Q: What does HSE06 on r²SCAN geometries give for a Ga atom (bonded to 4 O; 3.71 Å from the defect) at an O vacancy holding one H (charge +1; as H on metal; the missing O was bonded to 2 In and 1 Zn; nearest metals In at 2.1 Å, Zn at 2.5 Å, In at 2.6 Å, Zn at 2.9 Å and Zn at 3.7 Å) in InGaZnO<sub>4</sub> (amorphous, low density, 4.75 g/cm³) (remark: such values missed their lab check; a learned potential made the glass)?
A: The ⁷¹Ga QCC (C_Q) is -19.3 MHz.